Simulation summary

## low-density amorphous InGaZnO₄ (4.75 g/cm³), In atom (neighbours O at 1.97, 2.03, 2.08 and 2.22 Å; nearest metal Zn at 2.90 Å; 2.39 Å from the defect) at an O vacancy holding two H (charge +1; as two H on metals; the missing O was bonded to 2 In and 1 Ga; nearest metals Ga at 1.7 Å, In at 2.0 Å, In at 2.4 Å, Ga at 3.3 Å and Zn at 3.9 Å)
HSE06 on r2SCAN geometries results
remark: a learned potential made the glass; the structure isn't a minimum in HSE06; this method's Ga and In couplings were 30 to 70% too small in two measured radicals; the isotropic part lacks core polarization; this form is never the stable one in HSE06
isotropic ¹¹⁵In hyperfine coupling: -40.8 MHz
principal ¹¹⁵In hyperfine value (smallest in size): -39.3 MHz
principal ¹¹⁵In hyperfine value (middle in size): -40.1 MHz
principal ¹¹⁵In hyperfine value (largest in size): -43.1 MHz